We ran HSE06 on r2SCAN geometries on an O atom (bonded to 1 In, 1 Ga and 2 Zn at 1.90 to 2.19 Å) in InGaZnO4 in the amorphous state (defect-free, quenched sample 1) (remark: such values missed their lab check; a learned potential made the glass) and found that its nuclear quadrupole coupling constant C_Q of ¹⁷O is 2.48 MHz.